Computed values

* a single Ge adatom on monolayer WSe2: r2SCAN+rVV10 d_min(adatom–Se) at the saddle point of the lowest-energy hopping path 2.67 Å, saddle-point height over the outermost atom of the clean surface, lowest-energy hopping path 2.14 Å, Bader partial charge at the lowest-barrier hop's transition state 0.27 e, unsigned Hirshfeld spin moment of the adatom in the transition state for the easiest hop 1.12 μB